First-principles data

* ordered Hf₀.₅Zr₀.₅O₂ (No. 7), Al substitutional on Hf (Al_Hf), polar orthorhombic phase, Hf and Zr in alternate (001) planes, charge 0, spin 1/2, about C1 symmetry, nucleus: O with 1 Al at 1.97 Å, 1 Zr at 2.40 Å and 1 Hf at 2.44 Å, with the most spin: HSE06 (remark: a lower, rearranged state exists) atomic p spin population ρp (PAW sphere) 0.668 electrons
* e + YCl₂(SH) → SH + YCl₂+ + 2e (dissociative ionization, gas phase): r²SCAN-D4//ωB97X-D3(BJ) (remark: not checked against measurements) Eth (thermochemical, 0 K) 10.52 eV